Computed values

compound & method & remark & valence band lineup (Zn0.875Cd0.125O measured from Mg0.125Cd0.1875Zn0.6875O) [eV] \\
\hline
Zn0.875Cd0.125O/Mg0.125Cd0.1875Zn0.6875O heterostructure (substrate: ZnO(10−10)) & HSE06 + spin-orbit coupling & this method failed a lab check: barrier for holes & 0.091 \\